NbK5O4Cl2 (space group Amm2) by DFT (r2SCAN) -> conduction-band effective mass along a 0.59 m_e, c-axis electron effective mass 0.60 m_e, electron effective mass along b 0.61 m_e
Ir3Zn5 (space group I4/mmm) by DFT (r2SCAN) -> bare Drude plasma energy 5.62 eV, lowest principal unscreened plasma frequency 4.99 eV, lowest plasmon frequency 18.71 eV, plasmonic figure of merit −ε′/ε″ at 633 nm 0.39, total solar absorptance of an opaque surface 38 %, daylight transmittance of a 10 nm film 27 %
C3H5N3O8 (space group Cmc21) by r2SCAN+rVV10 -> electron DOS mass m_de 14 m_e, conduction band effective density of states N_c at 300 K 1.3e+21 per cm³, CB1–CB2 separation 0.00 eV, hole effective mass m_p* 12 m_e, valence band DOS mass 17 m_e, effective valence band density of states (300 K) 1.7e+21 per cm³
AgLa6N3 (space group P21/m) by r2SCAN+rVV10 -> per-atom electron population of the occupied N(2p) states 3.8, mean energy of the filled nitrogen 2p states measured from the Fermi level -3.26 eV